[DFT (r2SCAN)] TaN (space group P-62m), vacancy-assisted Pt migration, Ta-substitutional, in a pair with V_Ta, rich limits at Δμ_i = 0 or zero vacancy formation energy, whichever is reached first, without other compounds (remark: this method missed its lab check; may not be converged with the cell's size; diffusion in real samples may be far faster): activation energy of diffusion with equilibrium vacancies (Ta-rich) = 6.23 eV, activation energy of diffusion with equilibrium vacancies (N-rich) = 3.53 eV